Simulation summary

Formula; Space group; System; Functional; Remark; Result
adsorbate-free Ru(0001); -; "band of the skeletal bend at O bonded to Al, C and Ru (mixed with the skeletal bend at Al bonded to C, O and three Ru; rock of CH3 bonded to C; the lower in wavenumber of 2 such; one mode per cell) at the reacting site after the step AlMe2(OiPr) → AlMe(OiPr)* + Me*, 1.0 nm² surface cell"; DFT-PBEsol; "such values missed their lab check in r2SCAN+rVV10; the product may have lower forms"; harmonic vibrational wavenumber ν̃ 411 cm-1
diamond(111) with every top-layer C capped by a single H; -; etch step (*C)3CH + O(g) → (*C)3C• + OH(g) (O• taking H), 0.88 nm² supercell; r2SCAN+rVV10; the gas has taken charge in one state, which semilocal DFT tends to put too low; zero-point energy correction to the pre-reaction adsorption energy 0 eV
gas-phase reaction MoCl4F + HF → MoCl3F2 + HCl; -; -; transition-state theory with Eckart tunneling on r2SCAN-D4//ωB97X-D3(BJ); the same calculation in ωB97M-V missed its lab check on rates; "log₁₀ of the rate coefficient in cm³ molecule⁻¹ s⁻¹ at 100 °C in the high-pressure limit -13.1; log₁₀ of the rate coefficient in cm³ molecule⁻¹ s⁻¹ at 200 °C in the high-pressure limit -13.1; log₁₀ of the rate coefficient in cm³ molecule⁻¹ s⁻¹ at 300 °C in the high-pressure limit -13.0; log₁₀ of the rate coefficient in cm³ molecule⁻¹ s⁻¹ at 400 °C in the high-pressure limit -13.0"
α-cristobalite SiO2(101) surface with 4.9 single silanol groups per nm²; -; "band of the Si-O stretch of O bonded to Al and Si (mixed with the Al-O stretch of O bonded to Al and Si; one mode per cell) at the reacting site before the step Al-O-H* + HfCl4 → Al-O-HfCl3* + HCl (earlier: AlMe3 monomer binds at O-H and loses Me as CH4, then H2O replaces the grafted group's Me with OH, releasing CH4 (twice)), 1.6 nm² surface cell"; r2SCAN+rVV10; not checked against measurements; IR band intensity per simulation cell (electric field along the surface normal) 61 km/mol
HfO2/nitrided SiO2 on Si(001); -; "added F atom (bonded to 1 Si at 1.60 Å; 0.9 Å into the amorphous SiO2 from the Si/SiO2 interface at the channel's lower face) at a Si dangling bond (backed by two Si and one O) with added F (charge 0; 0.2 Å into the amorphous SiO2 from the Si/SiO2 interface at the channel's lower face) in a stack"; HSE06 ΔSCF; "atoms' shifts narrowly missed their lab check; one small model of the interface"; F 1s peak position in binding energy (zero at the Si VBM, one-point experimental calibration) 685.35 eV
bare CoSi2(111), ending in a Si-Co-Si trilayer; -; "O atom (bonded to C; one of 7 alike) of intact adsorbed Co2(CO)8, coverage 0.91 per nm²"; r2SCAN ΔSCF on r2SCAN+rVV10 geometries; "not checked against measurements; at best metastable, as a reacted form is lower; a charge-transfer final state, so the main line may lie higher"; "ΔE_B(O 1s) + Φ(adsorbate-free surface), relative to the average over 6 O bonded to C in gaseous Co2(CO)8 -1.64 eV; final-state (screening) part of the O 1s shift (relative to O bonded to C in gaseous Co2(CO)8, a mean over 6 such atoms, after adding the adsorbate-free surface's work function) -1.97 eV"
amorphous oxide of Ga and Zn in the atomic ratio 1:1; -; "Ga atom (bonded to 4 O; 2.50 Å from the defect) at interstitial H (charge -1; as a hydroxyl; nearest metals Zn at 2.5 Å, Ga at 2.5 Å, Zn at 2.5 Å, Ga at 2.6 Å and Ga at 3.0 Å)"; DFT-r2SCAN; "such values missed their lab check; a learned potential made the glass; metals trap two of the electrons; includes a lasting rearrangement of the glass"; "NQCC C_Q for Ga-71 17.2 MHz; asymmetry parameter of the nuclear quadrupole interaction 0.61"
Ti-doped polar orthorhombic HfO2 (Pca2₁) with Ti on 6.25% of cation sites; -; uniform cation-plane-crossing switching path through Pbcm (oxygen crosses), (001) film, ε_biax = +1%, one quasirandom Hf30Ti2O64 cell; DFT-r2SCAN; not checked against measurements; "barrier height for polarization switching 178.1 meV per formula unit; energy of the switched state relative to the initial state, with the dopant sites unchanged 0.1 meV per formula unit; switched charge density along c divided by two (P_s) 73.7 μC/cm²"
amorphous multicomponent oxide with In, Ga and Zn cations in a mole ratio of 2:1:3; -; H on metal at interstitial H (charge -1); DFT-r2SCAN; "such values missed their lab check, which had only other elements; a learned potential made the glass; some sites aren't minima in HSE06; some sites include a lasting rearrangement of the glass; most sites probably have a lower form"; "²H quadrupole coupling e²qQ/h (C_Q), average magnitude over 28 sites 0.062 MHz; unsigned quadrupolar coupling C_Q of the ²H nucleus, lowest value among 28 sites 0.026 MHz; largest ²H NMR quadrupolar coupling magnitude C_Q in a set of 28 sites 0.094 MHz; site-to-site variation in the absolute ²H quadrupole coupling constant C_Q (1σ, 28 sites) 0.017 MHz; average absolute quadrupolar coupling constant C_Q of H-2, 3 sites bonded to 1 Ga and 1 Zn 0.069 MHz; mean ²H abs(C_Q), 4 sites bonded to 1 In 0.050 MHz"
As dangling bond backed by one each of As, Ga and In, with an S atom added, near the interface of Al2O3 on As-terminated In0.5Ga0.5As(001); -; top interface Al2O3/In0.5Ga0.5As(001) with As termination, no. 1, 0.9 Å on the In0.5Ga0.5As side; HISS; "one site in one model; shallow levels aren't counted; a lower structure may be missing; the passivant also bonds to other atoms"; stable charge state q for E_F anywhere in the In0.5Ga0.5As band gap -1 e
O interstitial in amorphous In-Ga-Zn-O (In:Ga:Zn = 2:1:2); -; at a site where it rests at charge 0 as a peroxide ion, with O bonded to Ga at 1.97 Å, In at 2.24 Å, and O bonded to Zn at 1.98 Å, Zn at 2.00 Å, Zn at 2.43 Å, Fermi level at the conduction band minimum, against ½O2; DFT-HSE06; "a learned potential made the glass; not checked against measurements, and a related check on crystals missed; a single hole may be bound too weakly; one site in one model; includes a lasting rearrangement of the glass"; ΔE_f (charge -1) 0.41 eV
Ni(iPr-amd)2 adsorbed on Ni/Si-terminated NiSi(111) precovered with 1.3 N(CH3)2 per nm²; -; 1.54 nm² cell, iPr-amd: N,N'-diisopropylacetamidinate; RPBE//rev-vdW-DF2; "the same calculation in rev-vdW-DF2 missed its lab check on clean surfaces; the layer rearranges into a higher form than its reference, and a lower one may exist"; "energy of adsorption (negative = exothermic) 1.30 eV; shift in adsorption energy vs. the clean surface (positive if weaker) 1.40 eV"
Co; P63/mmc; step along [-12-10] on the (10-10) surface, unreconstructed, terrace ending in a close pair of planes, one layer high, from the vicinal (20-21) surface with terraces 7.9 Å wide, lowest-energy edge termination in PBEsol, whose least coordinated atom is Co with 8 neighbours, for the Co atom with 9 neighbours within 2.92 Å; DFT-PBEsol; -; "outward displacement from the bulk position normal to the vicinal surface 0.01 Å; average bond length change relative to bulk -0.3 %; ε_d − E_F (occupied states only) -2.06 eV; on-site magnetic moment m 1.74 μ_B"
Hf(NMe2)4 adsorbed on AlN(10-10), with one OH on each top Al and one H on each top N; -; coverage 1.08 per nm², intact; RPBE-D3//r2SCAN+rVV10; "not checked against measurements; the surface is metastable, as it has a lower form; at best metastable, as a reacted form is lower in r2SCAN+rVV10"; adsorption energy, defined as E(adsorbate/surface) − E(surface) − E(free adsorbate) -1.15 eV
clean GaAs(110); -; "reaction SbH3(g) → SbH2* + H* (dissociative adsorption; SbH2 goes to the Ga atom and H to the As atom) at two bonded surface atoms (bare Ga and bare As), 1.35 nm² cell"; rev-vdW-DF2//r2SCAN+rVV10; not checked against measurements; "adsorption energy before reaction (negative if bound) -0.51 eV; energy of the product relative to the separated reactants -0.30 eV; reaction energy relative to the separated reactants, product at the best site found -0.88 eV"
cubic Cu; Fm-3m; Br hopping between interstitial positions, along the migration path, Br displaces a host Cu atom and occupies its site; r2SCAN + harmonic transition-state theory; "not checked against measurements; the small cell strains the interstitial, raising its energy; the small cell strains the saddle, raising its energy; one saddle of the network is mostly a move of host atoms, with an assumed prefactor; one hop wasn't confirmed by a DFT saddle, so a barrier may be higher; most of the impurity would be trapped at vacancies, so a measured diffusivity would be lower"; "log10 diffusivity (m²/s, T = 100 °C) -11.7; log10 diffusivity (m²/s, T = 400 °C) -9.9; log10 diffusivity (m²/s, T = 800 °C) -9.1; activation energy for diffusion from the Arrhenius slope at 400 °C 0.29 eV; log₁₀[D₀/(m² s⁻¹)] at 400 °C -7.7"
zinc oxide ZnO; -; Zn-site Ir, total magnetic moment 0 μB for q = +3 and 1 μB for q = +2; DFT-r2SCAN; "one charge would lose its carrier to a band; such barriers missed their lab check, and real ones can be far lower"; "Marcus-theory energy barrier to electron capture, initial charge +3 0.05 eV; classical barrier to hole trapping by the defect in charge state +2, from configuration-coordinate curves 0.26 eV; ΔE_b for h⁺ capture (Marcus), initial charge state +2 0.24 eV"
cubic Mo-Al compound Mo3Al; Pm-3n; Cd solute, chemical potentials bounded by the elemental phases or spontaneous vacancy formation, competing compounds not considered; PBEsol on r2SCAN geometries; "the same calculation in r2SCAN missed its lab check; this route is in doubt"; "equilibrium activation energy Q for diffusion via Mo vacancies in the Mo-rich limit, measured from its lowest-energy site 7.08 eV; equilibrium activation energy for diffusion by the Mo vacancy mechanism, relative to its most stable site (Al-rich limit) 5.49 eV"
Cu2O; Pn-3m; Mg on Cu's site, net spin 1 μB at charge 0 and 0 μB at charge -1, in a metastable form at charge 0; DFT-r2SCAN; "one charge would lose its carrier to a band; such barriers missed their lab check, and real ones can be far lower"; "E_b,n (classical, CC diagram, q = 0 before capture) 0.08 eV; Marcus-theory energy barrier to electron capture, initial charge 0 0.08 eV; ΔE_b for h⁺ capture (Marcus), initial charge state -1 2.09 eV"
amorphous multicomponent oxide with In, Ga and Zn cations in a mole ratio of 5:1:6; -; "Zn atom (bonded to 5 O; 3.40 Å from the defect) at interstitial H (charge -1; as H on metal; nearest metals Zn at 1.6 Å, Zn at 1.7 Å, In at 3.1 Å, In at 3.4 Å and Zn at 3.4 Å)"; DFT-r2SCAN; "such values missed their lab check; a learned potential made the glass; usually not the lowest form at this charge; includes a lasting rearrangement of the glass"; "electric quadrupole interaction constant C_Q(⁶⁷Zn) -9.3 MHz; asymmetry parameter of the nuclear quadrupole interaction 0.74"
the reaction Si2H6* → 2 SiH3* on Si-terminated IrSi(011) (axes b < a < c) precovered with 2.5 CH2CHCH2 per nm²; -; 1.57 nm² cell; RPBE//rev-vdW-DF2; "the path may rise further; only an estimate, as no saddle converged"; reverse activation energy relative to the separately adsorbed products 2.99 eV
the second intermediate in the aqueous cleavage of the Si-Ge bond of Si(GeH3)(SiH3)(OH)-GeH3 (a cluster model of SiGe) by F⁻; -; "3 further explicit waters, etchant at 1 mol/L, associative path; at this point: with the bond broken and a new group on the center"; B3LYP-D4/C-PCM; -; "silicon–germanium separation along the bond to the leaving group 3.261 Å; new Si–F bond length 1.671 Å; ∠(new ligand–central atom–leaving group) 177 °"
reaction Ni(CH3CH(CH2)NCHCHNCH(CH3)CH3)(iPr-dad)* → Ni(iPr-dad)* + CH3CH(CH2)NCHCHNCH(CH3)CH3* on Al-terminated NiAl(100); -; iPr-dad: 1,4-diisopropyl-1,4-diazabutadiene; harmonic transition-state theory on rev-vdW-DF2; "this method missed its lab check on barriers; the saddle has no imaginary mode on a rigid slab; DFT didn't follow the whole path"; "log10 k_fwd (s⁻¹) at 200 °C 4.4; log10 k_fwd (s⁻¹) at 300 °C 5.9; log10 k_fwd (s⁻¹) at 400 °C 6.9; log10 of the reverse rate constant in s⁻¹ at 300 °C, per site at unit coverages -4.5"
bare InP (110) substrate; -; "Si atom (in ClH2Si; bonded to 2 H and Cl, and to P of the surface) of reacted SiH2Cl2 (split into ClH2Si (on P) and Cl (on In)), adsorbed at an areal density of 0.68/nm²"; PBEsol ΔSCF on r2SCAN+rVV10 geometries; "not checked against measurements; other products may be lower"; ΔBE(Si 2p3/2) vs. Si bonded to 2 H and 2 Cl in SiH2Cl2(g) -2.38 eV
hydroxylated (001) surface of monoclinic HfO2 with 7.6 bridging OH groups per nm²; -; "band of the Hf-O stretch of OH bonded to three Hf (mixed with the symmetric Hf-O stretch of OH bonded to two Hf; the higher in wavenumber of 2 such; one mode per cell) at the reacting site before the step O-H* + O-HfCl3* → (O)2HfCl2* + HCl (earlier: HfCl4 binds at O-H and loses Cl as HCl; one surface proton had also moved), 1.1 nm² surface cell"; r2SCAN+rVV10; "not checked against measurements; less sure, as it couples to atoms that were held"; IR band intensity per simulation cell (electric field along the surface normal) 1.0 km/mol
amorphous oxide of In and Zn in the atomic ratio 1:3; -; "O atom (bonded to 1 In and 3 Zn; 3.21 Å from the defect) at interstitial H (charge -1; as a hydroxyl; nearest metals Zn at 2.3 Å, Zn at 2.5 Å, Zn at 2.7 Å, In at 2.7 Å and In at 2.7 Å)"; DFT-r2SCAN; "such values missed their lab check; a learned potential made the glass; it may ionize in a larger cell; metals trap two of the electrons, and in HSE06 such forms are almost never as stable as charge +1"; "¹⁷O quadrupolar coupling constant C_Q -3.01 MHz; asymmetry parameter of the nuclear quadrupole interaction 0.49"
cubic Mo; Im-3m; substitutional Ti-S pair (both on Mo sites), 2.75 Å pair in a 108-site cell, parent sites 3.15 Å apart, 4 host atoms common to both first shells; DFT-r2SCAN; -; "excess relaxation volume of the pair over the two separated defects combined 0.8 Å^3; maximum host-atom displacement 0.04 Å; net Bader charge of titanium 1.19 e; closest Ti-Mo contact 2.74 Å; displacement of Ti from the ideal lattice site 0.00 Å; net Bader charge of sulfur -1.07 e"
AlCl3 on Al/Co-terminated CoAl(110) with 6.6 preadsorbed CO per nm²; -; supercell area of 0.91 nm²; optB88-vdW//rev-vdW-DF2; "the same calculation in rev-vdW-DF2 missed its lab check on clean surfaces; the layer rearranges into a higher form than its reference, and a lower one may exist; an adsorbed state may be short-lived; it may split as it lands"; shift in adsorption energy vs. the clean surface (positive if weaker) 0.55 eV
a shorted capacitor of polar (Pca21) ZrO2 (001) between N-ended MoN(0001) electrodes; -; 8 cation planes thick, NiAs-type MoN strained to fit the film, abrupt single-domain model, polarization counted from cubic fluorite; RPBE on r2SCAN+rVV10 geometries; "the same calculation in r2SCAN+rVV10 missed its lab check; the electrode is strained by up to 7.6%; an electrode reconstructed; includes any change in the interface's bonding"; ΔΦ_B for electrons (P away from electrode − P toward electrode) -1.67 eV
conversion of [TaO(OH)3(H2O)2] to [Ta(C5H9NO2)(OH)5] in water with uptake of C5H9NO2 and release of H2O; -; ligand, in any protonation state: L-prolinate; PBE0-D3(BJ)/SMD//B3LYP-D4 with 12 explicit outer waters; not checked against measurements, and ωB97M-V/SMD's mean absolute error on binding constants is 2.5 log units; log10 equilibrium constant (25 °C) -0.2
amorphous multicomponent oxide with In, Ga and Zn cations in a mole ratio of 3:1:2; -; "O atom (of a hydroxyl; neighbours In at 2.12 Å (which has 5 O), In at 2.14 Å (5 O); H at 0.981 Å; 0.98 Å from the defect) at interstitial H (charge +1; as a hydroxyl; nearest metals In at 2.6 Å, In at 2.7 Å, In at 2.7 Å, Zn at 2.9 Å and Ga at 3.0 Å), spectral broadening 1 eV, measured ZnO peak used as the energy calibration standard"; r2SCAN with a full core hole; "such values missed their lab check; a learned potential made the glass; the structure isn't a minimum in HSE06"; "X-ray absorption onset E_onset at the O K edge (0.25 Mb criterion) 533.11 eV; center of gravity of the O K-edge absorption from 528 to 548 eV 539.28 eV; O K-edge NEXAFS peak position (1st of 2) 534.4 eV; energy of the 2nd of 2 peaks in the O K-edge XANES 538.4 eV"
cubic Os-Al compound OsAl; Pm-3m; vacancy-mediated Cd diffusion, at an Al lattice site with a paired Al vacancy, rich limits bounded by the pure elements or by spontaneously forming vacancies, no competing compounds included; DFT-r2SCAN; "this method missed its lab check; an upper bound; diffusion in real samples may be far faster"; "activation energy of diffusion with equilibrium vacancies, Os-rich 5.57 eV; activation energy of diffusion with equilibrium vacancies, Al-rich 6.45 eV"